Simulation summary

| crystal | system | theory | remark | result |
|---|---|---|---|---|
| amorphous indium gallium zinc oxide with an atomic ratio of In:Ga:Zn = 5:1:6 | nearest metal to an H on metal at an O vacancy holding one H (charge +1) | r2SCAN | such values missed their lab check; a learned potential made the glass; some sites include a lasting rearrangement of the glass | arithmetic mean of the unsigned ⁶⁷Zn quadrupole couplings C_Q (eQV_zz/h) at 8 such zinc sites 16.8 MHz; smallest magnitude of C_Q = e²qQ/h for ⁶⁷Zn among 8 sites where the species is Zn 10.3 MHz; upper end of the range of ⁶⁷Zn C_Q magnitudes across 8 sites occupied by zinc 25.6 MHz; standard deviation (1σ) of the magnitude of the ⁶⁷Zn quadrupolar coupling constant C_Q over 8 Zn sites 5.0 MHz |
| underdense amorphous InGaZnO4 of density 4.75 g/cm³ | metal atom (of those within 4 Å) whose 1s level changes most at an O vacancy (charge +2) | r2SCAN | such values missed their lab check; a learned potential made the glass; some sites include a lasting rearrangement of the glass | arithmetic mean of the unsigned ⁶⁷Zn quadrupole couplings C_Q (eQV_zz/h) at 14 such zinc sites 45.3 MHz; smallest magnitude of C_Q = e²qQ/h for ⁶⁷Zn among 14 sites where the species is Zn 14.7 MHz; upper end of the range of ⁶⁷Zn C_Q magnitudes across 14 sites occupied by zinc 57.5 MHz; standard deviation (1σ) of the magnitude of the ⁶⁷Zn quadrupolar coupling constant C_Q over 14 Zn sites 13.3 MHz; mean absolute value of C_Q(Zn-67) over the 10 sites bonded to 3 O 52.3 MHz; mean absolute value of C_Q(Zn-67) over the 4 sites bonded to 4 O 27.9 MHz |